According to CCSD(T)//ωB97X-D3(BJ), gaseous HfCpH2 (name: (cyclopentadienyl)dihydridohafnium) (remark: not checked against measurements) has a vertical ionization energy of 6.64 eV, an adiabatic ionization energy of 6.37 eV and a vertical electron affinity of 0.40 eV.
According to ωB97M-V//ωB97X-D3(BJ), gaseous InHMeCl (name: chlorohydrido(methyl)indium) (remark: not checked against measurements) has a vertical ionization energy of 10.23 eV, an adiabatic ionization energy of 9.31 eV, a vertical electron affinity of 0.09 eV, an adiabatic electron affinity of 0.92 eV and an anion vertical detachment energy of 1.83 eV.
According to CCSD(T)//ωB97X-D3(BJ), gaseous BCl(OH2) (name: aquachloroboron) (remark: not checked against measurements) has a vertical ionization energy of 10.55 eV, an adiabatic ionization energy of 7.51 eV and a vertical electron affinity of 0.06 eV.
According to ωB97M-V//ωB97X-D3(BJ), gaseous Ru(CO)4(NMe3) (name: tetracarbonyl(trimethylamine)ruthenium) (remark: not checked against measurements) has a vertical ionization energy of 7.54 eV, an adiabatic ionization energy of 6.53 eV, an adiabatic electron affinity (the anion is in loosely held pieces) of 0.85 eV and an anion vertical detachment energy (the anion is in loosely held pieces) of 2.42 eV.
At the CCSD(T)//ωB97X-D3(BJ) level, gaseous WClBr2 (name: dibromochlorotungsten) (remark: not checked against measurements) shows a vertical ionization energy of 8.20 eV, a vertical electron affinity of 1.54 eV, an adiabatic electron affinity of 2.03 eV and an anion vertical detachment energy of 2.62 eV.
According to CCSD(T)//ωB97X-D3(BJ), gaseous PO(OH) (name: hydroxooxophosphorus) (remark: not checked against measurements) has a vertical ionization energy of 11.30 eV, an adiabatic ionization energy of 10.98 eV, an adiabatic electron affinity of 0.28 eV and an anion vertical detachment energy of 0.54 eV.
At the B2GP-PLYP-D3(BJ)//ωB97X-D3(BJ) level, gaseous HfOBr2 (name: dibromooxohafnium) (remark: not checked against measurements) shows a vertical ionization energy of 11.10 eV, an adiabatic ionization energy of 10.35 eV, a vertical electron affinity of 2.08 eV, an adiabatic electron affinity of 2.18 eV and an anion vertical detachment energy of 2.27 eV.
According to ωB97M-V//ωB97X-D3(BJ), gaseous MgCl(NMe2) (name: chloro(dimethylamido)magnesium) (remark: not checked against measurements) has a vertical ionization energy of 7.84 eV, an adiabatic ionization energy of 7.58 eV, a vertical electron affinity of 0.06 eV, an adiabatic electron affinity of 0.66 eV and an anion vertical detachment energy of 1.33 eV.
According to r2SCAN-D4//ωB97X-D3(BJ), gaseous SiI(NMe2) (name: (dimethylamido)iodosilicon) (remark: not checked against measurements) has a vertical ionization energy of 8.32 eV, an adiabatic ionization energy of 7.98 eV, a vertical electron affinity of 0.27 eV, an adiabatic electron affinity of 0.82 eV and an anion vertical detachment energy of 1.59 eV.
According to r2SCAN-D4//ωB97X-D3(BJ), gaseous ZrCl3Br (name: bromotrichlorozirconium) has a vertical ionization energy of 10.77 eV.
According to B2GP-PLYP-D3(BJ)//ωB97X-D3(BJ), gaseous CH2=CHCN (name: acrylonitrile) has a vertical ionization energy of 11.00 eV and an adiabatic ionization energy of 10.75 eV.
At the r2SCAN-D4//ωB97X-D3(BJ) level, gaseous TaOF3 (name: trifluorooxotantalum) (remark: not checked against measurements) shows a vertical ionization energy of 12.48 eV, an adiabatic ionization energy of 11.68 eV, an adiabatic electron affinity of 0.91 eV and an anion vertical detachment energy of 2.29 eV.
At the r2SCAN-D4//ωB97X-D3(BJ) level, gaseous AlH2(PH3) (name: dihydrido(phosphine)aluminium) (remark: not checked against measurements) shows a vertical ionization energy of 6.84 eV, an adiabatic ionization energy of 6.12 eV, a vertical electron affinity of 0.37 eV, an adiabatic electron affinity of 0.75 eV and an anion vertical detachment energy of 1.06 eV.
According to PBE0-D3(BJ)//ωB97X-D3(BJ), gaseous SiMe(NH2)3 (name: triamino(methyl)silane) (remark: not checked against measurements) has a vertical ionization energy of 8.76 eV and an adiabatic ionization energy of 8.21 eV.
According to CCSD(T)//ωB97X-D3(BJ), gaseous Sb2 (name: diantimony) (remark: not checked against measurements) has a vertical ionization energy of 8.64 eV, an adiabatic ionization energy of 8.37 eV, a vertical electron affinity of 1.07 eV, an adiabatic electron affinity of 1.31 eV and an anion vertical detachment energy of 1.19 eV.
At the PBE0-D3(BJ)//ωB97X-D3(BJ) level, gaseous WOBr2 (name: dibromooxotungsten) (remark: not checked against measurements; a ground state's spin is unsure) shows a vertical ionization energy of 8.73 eV, an adiabatic ionization energy of 8.49 eV, a vertical electron affinity of 1.83 eV and an adiabatic electron affinity of 1.88 eV.
According to PBE0-D3(BJ)//ωB97X-D3(BJ), gaseous MoCp(CO)2(NO) (name: dicarbonyl(cyclopentadienyl)(nitrosyl)molybdenum) (remark: not checked against measurements; the double hybrid and the other functionals disagree) has a vertical ionization energy of 7.83 eV and an adiabatic ionization energy of 7.59 eV.
At the ωB97M-V//ωB97X-D3(BJ) level, gaseous SiHMe(OEt) (name: ethoxohydrido(methyl)silicon) (remark: not checked against measurements) shows a vertical ionization energy of 7.37 eV, an adiabatic ionization energy of 6.22 eV, a vertical electron affinity of 0.41 eV, an adiabatic electron affinity of 1.14 eV and an anion vertical detachment energy of 1.84 eV.
According to B2GP-PLYP-D3(BJ)//ωB97X-D3(BJ), gaseous Hf(OiPr)4 (name: tetraisopropoxohafnium) (remark: not checked against measurements) has a vertical ionization energy of 9.19 eV and an adiabatic ionization energy of 8.73 eV.
At the r2SCAN-D4//ωB97X-D3(BJ) level, gaseous Hf(OMe)4(AsH3) (name: (arsine)tetramethoxohafnium) (remark: not checked against measurements) shows a vertical ionization energy of 8.29 eV, an adiabatic ionization energy (the cation is rearranged) of 7.24 eV, an adiabatic electron affinity (the anion is rearranged) of 0.26 eV and an anion vertical detachment energy (the anion is rearranged) of 2.57 eV.
At the B2GP-PLYP-D3(BJ)//ωB97X-D3(BJ) level, gaseous BF3(OMe2) (name: (dimethyl ether)trifluoroboron) (remark: not checked against measurements) shows a vertical ionization energy of 12.29 eV, an adiabatic ionization energy (the cation is in loosely held pieces) of 10.24 eV, an adiabatic electron affinity (the anion is in loosely held pieces) of 0.97 eV and an anion vertical detachment energy (the anion is in loosely held pieces) of 5.51 eV.
At the PBE0-D3(BJ)//ωB97X-D3(BJ) level, gaseous ScH(OMe)2 (name: hydridodimethoxoscandium) (remark: not checked against measurements) shows a vertical ionization energy of 9.06 eV, an adiabatic ionization energy of 8.45 eV, a vertical electron affinity of 0.26 eV, an adiabatic electron affinity of 0.47 eV and an anion vertical detachment energy of 0.63 eV.
At the r2SCAN-D4//ωB97X-D3(BJ) level, gaseous HfI(NMe2)2 (name: bis(dimethylamido)iodohafnium) (remark: not checked against measurements) shows a vertical ionization energy of 6.14 eV, an adiabatic ionization energy of 5.94 eV and an adiabatic electron affinity of 0.37 eV.
According to CCSD(T)//ωB97X-D3(BJ), gaseous TeMe(NCO) (name: (isocyanato)(methyl)tellurium) (remark: not checked against measurements) has a vertical ionization energy of 8.33 eV, an adiabatic ionization energy of 8.22 eV, a vertical electron affinity of 0.23 eV, an adiabatic electron affinity of 1.40 eV and an anion vertical detachment energy of 2.68 eV.